Calculated properties

Calculations on gaseous BBr3(py) (name: tribromo(pyridine)boron) with G0W0@ωB97X-D3(BJ)//ωB97X-D3(BJ) (remark: not checked against measurements) yield an electron binding energy of occupied level 24, numbered downward from the highest with degenerate levels taken together of 31.2 eV.